DFT results

Calculations on Hf₃ZrO₈ (space group P-42m) (-3% axial strain along [001] at fixed cross-section) with DFT (LDA) (remark: doubtful) yield a hole effective mass m_h* harmonically averaged over directions of 1.647 mₑ.
With DFT (r2SCAN), we obtain for ZnSe (ε_biax = +3.6% in the (001) plane) a hole effective mass m_h* harmonically averaged over directions of 0.279 mₑ, a strain energy of 13.09 meV/atom and a ⟨σ_∥⟩ (tension positive) of 2.641 GPa. In experiments on unstrained ZnSe (zincblende, F-43m), the hole mass is 0.6 m_e.
Calculations on GaAlAsSb (space group R3m) with DFT-PBE yield a hole effective mass m_h* harmonically averaged over directions of 0.116 mₑ.
Calculations on MgZnO₂ (space group P3m1) with DFT-PBEsol yield a hole effective mass m_h* harmonically averaged over directions of 1.015 mₑ.
With rev-vdW-DF2, we obtain for CdSn₃O₄ (space group P4mm) a hole effective mass m_h* harmonically averaged over directions of 0.944 mₑ.
Calculations on Li₇SbO₆ (space group R3) (sheared by +3.6% between the [1-100] and [11-20] axes) with DFT-PBEsol (remark: doubtful) yield a hole effective mass m_h* harmonically averaged over directions of 3.876 mₑ.
Calculations on BiNbO₄ (space group P-4m2) with DFT-PBE yield a hole effective mass m_h* harmonically averaged over directions of 0.682 mₑ.
With DFT (r2SCAN), we obtain for Ta2O5 (space group Cm) (+4.5% shear strain between [010] and [001]) (remark: doubtful) a hole effective mass m_h* harmonically averaged over directions of 2.360 mₑ.
Calculations on a two-dimensional crystal of As (uniaxially strained in-plane by +1%, normal to a shortest lattice vector) with DFT (LDA) (remark: doubtful: the gap is so narrow that the bands may be inverted) yield a hole effective mass m_h* harmonically averaged over directions of 0.043 mₑ.
With DFT (r2SCAN), we obtain for WMoO₆ (space group Cmcm) (Cmcm ordering, 100% unlike pairs) (remark: doubtful) a hole effective mass m_h* harmonically averaged over directions of 3.549 mₑ.
Calculations on Mg₂ZnCdO₄ (space group P-4m2) (uniaxial strain ∥ [110]: +2%) with PBE+D3 (remark: doubtful) yield a hole effective mass m_h* harmonically averaged over directions of 0.702 mₑ.
Calculations on K₂PtF₆ (space group P-3m1) with optB88-vdW (remark: doubtful) yield a hole effective mass m_h* harmonically averaged over directions of 5.138 mₑ.
With DFT-PBE, we obtain for La₂SO₆ (space group C2/c) (ε_biax = +1.6% in the (010) plane) (remark: doubtful) a hole effective mass m_h* harmonically averaged over directions of 2.946 mₑ.
Calculations on Pb₂TiSnO₆ (space group Amm2) with DFT-PBEsol (remark: doubtful: the cell's symmetry or starting geometry may have kept it from a lower structure) yield a hole effective mass m_h* harmonically averaged over directions of 0.625 mₑ.
Calculations on NaAlTe₂ (space group I4/mcm) (ε_biax = -1.5% in the (001) plane) with DFT-PBEsol (remark: doubtful) yield a hole effective mass m_h* harmonically averaged over directions of 0.457 mₑ.
With DFT-PBE, we obtain for PbHfO₂F₂ (space group R3m) a hole effective mass m_h* harmonically averaged over directions of 3.375 mₑ.
With WC, we obtain for Y₂O₃ (space group R-3c) (ε_biax = -1.6% in the (11-20) plane) (remark: doubtful) a hole effective mass m_h* harmonically averaged over directions of 1.691 mₑ.
With DFT (r2SCAN), we obtain for TiSn2S3Se3 (space group P3m1) a hole effective mass m_h* harmonically averaged over directions of 0.238 mₑ.
Calculations on NbCl2I2 (space group Immm) with r2SCAN+D3(BJ) (remark: doubtful) yield a hole effective mass m_h* harmonically averaged over directions of 3.649 mₑ.
With revTPSS, we obtain for TiSi₃O₈ (space group C2/m) (in the unit cell of GeSi₃O₈) a hole effective mass m_h* harmonically averaged over directions of 1.390 mₑ.
Calculations on Ga2SeS (space group P-6m2) with GLLB-SC yield a hole effective mass m_h* harmonically averaged over directions of 0.432 mₑ.
With WC, we obtain for YAlSi₂O₇ (space group C2/m) (remark: doubtful) a hole effective mass m_h* harmonically averaged over directions of 2.381 mₑ.
With LDA+U, we obtain for sulvanite-type Cu₃TaSe₄ (uniaxial strain ∥ [111]: +2.4%) a hole effective mass m_h* harmonically averaged over directions of 0.559 mₑ, a strain energy of 1.866 meV/atom and a tension-positive uniaxial stress of 1.179 GPa.
Calculations on GaAlBN₃ (space group Cm) with r2SCAN+D3(BJ) yield a hole effective mass m_h* harmonically averaged over directions of 0.852 mₑ.
Calculations on WGe₃O₈ (space group C2) with DFT-PBE yield a hole effective mass m_h* harmonically averaged over directions of 7.274 mₑ.
With DFT-PBEsol, we obtain for TlBiI₄ (space group Cmmm) a hole effective mass m_h* harmonically averaged over directions of 0.406 mₑ.
Calculations on LiAlSn2O6 (space group R3) (+2.4% biaxial strain in the (0001) plane, other dimensions held) with DFT-PBEsol (remark: doubtful) yield a hole effective mass m_h* harmonically averaged over directions of 2.063 mₑ.
With GFN1-xTB (tight binding), we obtain for GeSi₂N₄ (space group Pm) (uniaxial strain ∥ [001]: +0.8%) a hole effective mass m_h* harmonically averaged over directions of 2.018 mₑ, a strain energy of 0.457 meV/atom and a tension-positive uniaxial stress of 1.569 GPa.
Calculations on KLiTe (space group P4/nmm) (ε_biax = +3% in the (001) plane) with DFT-PBEsol (remark: doubtful) yield a hole effective mass m_h* harmonically averaged over directions of 0.626 mₑ.
With DFT-PBEsol, we obtain for Na2PdC2 (space group P-3m1) (+2% biaxial strain in the (0001) plane) (remark: doubtful) a hole effective mass m_h* harmonically averaged over directions of 0.729 mₑ.
With DFT (r2SCAN), we obtain for ZrTi3O8 (space group C222) (remark: doubtful) a hole effective mass m_h* harmonically averaged over directions of 2.433 mₑ.
With DFT-PBE, we obtain for BaSrMoWO₈ (space group I-4) (in the unit cell of BaCaMoWO₈) (remark: doubtful) a hole effective mass m_h* harmonically averaged over directions of 2.583 mₑ.